DFT results

Sn on Cd's site in zinc-blende CdTe in F-43m (in its lowest form at each charge) was studied in r2SCAN (remark: not checked against measurements), where its isotropic elastic dipole in charge state +2 with the Fermi level at the VBM (positive for lattice expansion) equals 4.4 eV.